According to HSE, a Zr atom (bonded to 1 H at 2.00 Å and 6 O at 2.06 to 2.20 Å; bonded to the added H; 1.6 Å into the orthorhombic Hf0.5Zr0.5O2 from the interface) at an O vacancy with added 2 H (charge +2; at the interface) in a stack of orthorhombic Hf0.5Zr0.5O2(100)/amorphous SiO2 stack (remark: one small model of the interface; the alloy is an ordered stand-in) has an IAO-derived net atomic charge q(Zr) in the ground state of 1.55 e.